tetragonal InMnNNi2 (space group No. 123)
functional: MACE-MPA-0 (machine-learned potential)
Hill-averaged shear modulus G_H: 63.44 GPa
Hill-averaged Young's modulus: 166.5 GPa
elastic constant C11: 217.7 GPa
elastic constant C12: 115.5 GPa
elastic constant C13: 97.63 GPa
elastic constant C33: 280.5 GPa